Calculated properties

The reaction SiMe3(NMe2) → SiMe3* + NMe2* (dissociative adsorption) on bare (0001) surface of α-Al2O3 (1.37 nm² cell) was studied in r2SCAN+rVV10, where its bond distance of the new Si-O bond in the product state equals 1.70 angstrom and its bond distance of the new N-Al bond in the product state equals 1.81 angstrom.